orthorhombic Sc2TeS2 in Immm, V_S | r2SCAN+rVV10 with HSE06 band edges (remark: further charges may be stable) | N_unpaired (q = +2) 0.00 | N_unpaired (q = +1) 1 | N_unpaired (q = 0) 0.00
low quartz (SiO2), Sn_Si–Hf_Si complex | HSE06 | binding energy Eb (isolated defects minus complex) for (Hf_Si–Sn_Si)^0 from Hf_Si^0 + Sn_Si^0 -0.23 eV